DFT results

Be3MgSeTe3 in R3m; GFN1-xTB (tight binding); lowest optical phonon at the zone centre (negative if imaginary): 50.05 cm⁻¹